{"compound": "RaBaSe2", "space_group": "R-3m, no. 166", "method": "PBEsol", "volume [Å³/atom]": 36.7}
{"compound": "KNaLiVTe4", "space_group": "I-4, no. 82", "method": "HSE06", "volume [Å³/atom]": 34.6}
{"compound": "SbGa3P2As2", "space_group": "P3m1, no. 156", "system": "under 4 GPa pressure", "method": "PET-MAD-S 1.6 (machine-learned potential)", "volume [Å³/atom]": 22.5}
{"compound": "HfZrTa2Ge2", "space_group": "I4mm, no. 107", "system": "[110] axis strained uniaxially by -1%", "method": "MACE-MPA-0 (machine-learned potential)", "volume [Å³/atom]": 18.5}